Computed values

When SrGa2O4 (phase not stated) is measured, the static permittivity is 9.2 (ceramic, at microwave frequency, sintered at 1275 C). Calculations on SrGa2O4 [P21/m] with r2SCAN yield an ε(0) of 12.5.

Calculations on Al3B2P4Sb [No. 160] (same cell size and shape as Al3B2As4Sb) with MACE-MPA-0 (machine-learned potential) (remark: without LO-TO splitting) yield a maximum zone-center phonon frequency (no LO-TO splitting) of 591 cm⁻¹.